Calculated properties

Calculations on Zr10MnBi5 [I422, No. 97] with r2SCAN yield a nearest neighbours (Mn–Bi) of 2.83 Å, a nearest neighbours (Zr–Zr) of 2.83 Å, a nearest neighbours (Zr–Mn) of 2.96 Å and a nearest neighbours (Zr–Bi) of 3.00 Å.

Calculations on Ga2Te2ICl [Cm] with r2SCAN+rVV10 yield a nearest neighbours (Ga–Cl) of 2.16 Å, a nearest neighbours (Ga–I) of 2.50 Å and a nearest neighbours (Ga–Te) of 2.65 Å.

Calculations on Y5Ir2Te2 [Cmce, No. 64] with r2SCAN+rVV10 yield a nearest neighbours (Y–Ir) of 2.87 Å and a nearest neighbours (Y–Te) of 3.22 Å.

With r2SCAN+U, we obtain for Na3Cr2MoO6 [C2/m, No. 12] a nearest neighbours (Cr–O) of 2.03 Å, a nearest neighbours (Mo–O) of 2.14 Å and a nearest neighbours (Na–O) of 2.30 Å.

Calculations on CrFe3Sb4 [P-3m1, No. 164] with r2SCAN yield a nearest neighbours (Fe–Fe) of 2.56 Å, a nearest neighbours (Fe–Sb) of 2.66 Å and a nearest neighbours (Cr–Sb) of 2.78 Å.

Calculations on Ca2In7Sn2 [C2/m] with r2SCAN yield a nearest neighbours (In–In) of 3.03 Å, a nearest neighbours (In–Sn) of 3.15 Å and a nearest neighbours (Ca–In) of 3.31 Å.

Calculations on BaGeP2 [I-42d, No. 122] with r2SCAN+rVV10 yield a nearest neighbours (Ge–P) of 2.33 Å and a nearest neighbours (Ba–P) of 3.23 Å.

With r2SCAN, we obtain for Pd8BBi2 [C2/m, No. 12] a nearest neighbours (Pd–B) of 2.06 Å, a nearest neighbours (Pd–Pd) of 2.72 Å and a nearest neighbours (Pd–Bi) of 2.81 Å.